Crystal; Theory; Remark; Result
crystalline NbPt/amorphous ZrO2 stack; DFT (r2SCAN); a learned potential made the glass; "work function of the parted electrode 4.321 eV; unrelaxed work of separation 3.468 J/m²"
crystalline Ir/amorphous ZrO2 stack; DFT (r2SCAN); a learned potential made the glass; "work function of the parted electrode 5.535 eV; unrelaxed work of separation 1.370 J/m²"
BaCu2O2 (100) with a CsAgO (101) overlayer; r2SCAN+rVV10 with HSE06 band edges; -; "valence offset (film less substrate) -0.95 eV; conduction offset (film less substrate) -0.80 eV"
P42/m PdS(110) on C2/c Y2SiO5(20-1); r2SCAN+rVV10; -; "work of separation 0.55 J/m²; shortest distance across 2.10 Å; interface dipole 0.20 eV"
amorphous GaLaO3/GaN interface; r2SCAN with hybrid band edges; "a learned potential made the glass; this method failed a lab check: barrier for electrons"; electron barrier 1.244 eV
InAs (100) with a Sr overlayer; DFT (r2SCAN); -; interface energy -3.70 J/m²
Si0.96875Sn0.03125/Si0.78125Ge0.21875 interface, pseudomorphic on Si(001); HSE06+SOC; -; "electron barrier from the first layer into the second 0.076 eV; hole barrier from the first layer into the second -0.090 eV; computed first layer's gap 0.971 eV; computed second layer's gap 0.956 eV"
PtSe2/Mo0.25W0.75S2 heterobilayer; r2SCAN+rVV10 with HSE06 band edges; -; electron barrier from the lower sheet into the upper -0.227 eV
CaF2 (110) covered by TaRuSb (110); r2SCAN+rVV10; -; "work of separation 0.94 J/m²; shortest distance across 1.98 Å; interface dipole 2.45 eV"
Fe (110) covered by ferroelectric orthorhombic HfO2 (110); r2SCAN+rVV10; this method missed its lab check; electronic permittivity of the film along the normal 4.78
Ge (100) with a Pt3Pb overlayer; DFT (r2SCAN); -; interface energy -1.06 J/m²
InP (110) covered by MnPt (001); r2SCAN+rVV10; this method failed a lab check: work of separation; work of separation 2.31 J/m²